First-principles data

When orthorhombic GeS [Pnma] is calculated with PET-OMat-S (machine-learned potential) (remark: doubtful: it includes the strain energy of another functional's geometry), the ΔEf is -0.26 eV per atom. Experimentally, it has a formation enthalpy of -69 kJ/mol, or -0.358 eV/atom (orthorhombic). When the (111) face of LiGa3 [Pm-3m] (t_film = 4.6 Å) is calculated with SCAN (remark: doubtful), the density of states within about 0.2 eV of the Fermi energy is 0.351 states/eV per atom.